{"formula": "As2S2Se", "case": "Zn substituting for As (site 2 of 2) in a sheet, 1 in 8", "xc": "r²SCAN", "conduction band minimum below the vacuum level [eV]": 5.6}